First-principles data

C15 LaRu2 by DFT-PBEsol -> total magnetic moment per atom 0.0 μB/atom
HO–Si–Si–NH2 dimers at −1% strain by VASP (PBE, initial state) -> N 1s core-level shift 0.03 eV, shift in 2p binding energy of the Si atom on the left 0.63 eV, right-atom Si 2p BE shift 0.29 eV
BiSBr (space group Pnma), (100) surface by r2SCAN+rVV10 -> IP 7.0 eV
In2TeO6 (space group P321), (11-20) surface by r2SCAN+rVV10 -> ionisation energy I at the semilocal level 7.17 eV, electron affinity (semilocal DFT) 4.88 eV
4H polytype of SiC containing 10^19.4 Al dopant atoms/cm³ after growth at 2000 °C with anion share 1 by VASP (PBEsol with hybrid band edges) -> log10 of the free hole concentration p in cm⁻³ 17.00, log10 of the compensating charge density in cm⁻³ 16.14, decimal logarithm of the solubility in atoms per cubic centimetre 20.11, thermodynamic supersaturation -0.538 eV
CsAs4O6I (space group P6/mmm) by a fit to the RPA's screening (on r2SCAN's bands) -> inverse range of the dielectric screening 1.26 Å⁻¹
CsLaRh4Ge4 (space group P4/nmm) by DFT (r2SCAN) -> ρ_calc 7.36 g/cm³, decomposition energy (negative if stable) 18 meV per atom, cohesive energy Ec 4.91 eV per atom, D(EF) 0.43 per eV per atom
scotlandite (lead sulfite) by hybrid DFT (HSE06) -> calculated band-gap energy 4.5 eV